Simulation summary

r2SCAN+rVV10 predicts that chromium zirconium sulfide (CrZr3S8) (R-3m, No. 166) has a net spin moment of 0.00 μB/atom. r²SCAN predicts that hafnium manganese boride (HfMn2B2) (I4/mmm, No. 139) has a net spin moment of 0.00 μB/atom.